DFT results

GaAlN2 [Pna21] was studied in DFT (r2SCAN), where its electron effective mass m* equals 0.28 m_e.
Within r²SCAN+rVV10, Ca3MgSi2 [Pmn21] is found to have an electron effective mass m* of 0.37 m_e.
RhOCl [Pmmn] was studied in r²SCAN+rVV10, where its electron effective mass m* equals 0.80 m_e.
half-Heusler TiIrSb [F-43m] was studied in DFT (r2SCAN), where its electron effective mass m* equals 0.71 m_e.
Within r²SCAN+rVV10, KY2InTe4 [R-3m] is found to have an electron effective mass m* of 0.61 m_e.
Within DFT (r2SCAN), SrSc2S4 [Cmcm] is found to have an electron effective mass m* of 0.61 m_e.
ordered Sn0.75Si0.25O2 [Cmmm] was studied in DFT (r2SCAN), where its electron effective mass m* equals 0.26 m_e.
Within DFT (r2SCAN), BeCN2 [Cm] is found to have an electron effective mass m* of 1.30 m_e.
Sr2MgH6 [P-3m1] was studied in r²SCAN+rVV10, where its electron effective mass m* equals 0.43 m_e.
Within DFT (r2SCAN), BiF3 [P63/mmc] is found to have an electron effective mass m* of 2.15 m_e.
Within DFT (r2SCAN), monoclinic NaSbS2 [C2/c] is found to have an electron effective mass m* of 0.33 m_e.
YGaS2 [R-3m] was studied in DFT (r2SCAN), where its electron effective mass m* equals 0.71 m_e.
tetragonal PbTiO3 [P4mm] was studied in r²SCAN+rVV10, where its electron effective mass m* equals 0.92 m_e.
KAcSiTe4 [P21] was studied in r²SCAN+rVV10, where its electron effective mass m* equals 0.71 m_e.
Within r²SCAN+D4, HfSeS2 [Pm] is found to have an electron effective mass m* of 0.39 m_e.
TlFeSe2 [C2/m] was studied in r²SCAN+rVV10, where its electron effective mass m* equals 2.61 m_e.
PbICl [Pnma] was studied in r²SCAN+rVV10, where its electron effective mass m* equals 0.43 m_e.
Within r²SCAN+rVV10, Tl2HfS3 [P21/m] is found to have an electron effective mass m* of 0.46 m_e.
Within DFT (r2SCAN), Ba2Cd(BO3)2 [C2/m] is found to have an electron effective mass m* of 0.48 m_e.
NbSe2Br2 [P-1] was studied in r²SCAN+rVV10, where its electron effective mass m* equals 1.34 m_e.
Within DFT (r2SCAN), MgGeO3 [C2/m] is found to have an electron effective mass m* of 0.38 m_e.
Within DFT (r2SCAN), RbBi2F7 [Cmm2] is found to have an electron effective mass m* of 0.84 m_e.
Within DFT (r2SCAN), alpha-V2O5 [Pmmn] is found to have an electron effective mass m* of 3.22 m_e.
chalcopyrite ZnSiAs2 [I-42d] was studied in DFT (r2SCAN), where its electron effective mass m* equals 0.36 m_e.
AgInP2Se6 [R3] was studied in DFT (r2SCAN), where its electron effective mass m* equals 0.25 m_e.
Within DFT (r2SCAN), Mg2ZnTeO6 [R3] is found to have an electron effective mass m* of 0.39 m_e.
Within DFT (r2SCAN), ScTeI [Pmmn] is found to have an electron effective mass m* of 0.85 m_e.
delta-Y2S3 [P21/m] was studied in DFT (r2SCAN), where its electron effective mass m* equals 0.82 m_e.
Within DFT (r2SCAN), Se2S [P3m1] is found to have an electron effective mass m* of 0.14 m_e.
Within r²SCAN+rVV10, FeHfTe [F-43m] is found to have an electron effective mass m* of 0.74 m_e.
Cu4SI2 [P21] was studied in r²SCAN+D4, where its electron effective mass m* equals 0.39 m_e.
Within DFT (r2SCAN), Li3MnCuAs2 [Pnma] is found to have an electron effective mass m* of 0.85 m_e.